Simulation summary

* vdW bilayer of Ga₂Te₃ with α-In₂Se₃-type layers stacked AbBcA BaCcB and their four-coordinate sides pointing away from each other, sites labeled bottom to top, uppercase for anions and lowercase for cations: rev-vdW-DF2 (remark: not checked against measurements; rough, as the gap is nearly or fully closed; a layer's own planes slip at some shifts, so it may keep its form only by symmetry; sensitive to the choice of valence shells) d_int (distance between the layers' facing atomic planes) 3.065 angstrom
* a bilayer of ZrSSe (Se-Zr-S from the bottom) on SnSe2 in AbC AbC stacking, sites lettered from the bottom, anions in capitals, strained to a common lattice: LDA (remark: not checked against measurements) d_int (distance between the layers' facing atomic planes) 2.804 angstrom, electrostatic potential of the top vacuum region relative to the bottom one 85.1 mV, interlayer shear mode (SM) frequency for rigid layers 19.5 cm⁻¹, rigid-layer breathing mode frequency 35.9 cm⁻¹
* ZrSSe (Se-Zr-S from the bottom) on HfSe₂ bilayer in AbC AbC stacking, registry given bottom first, anions in caps, strained to a shared lattice constant a: optB86b-vdW (remark: not checked against measurements; sensitive to the choice of valence shells) d_int (distance between the layers' facing atomic planes) 2.997 angstrom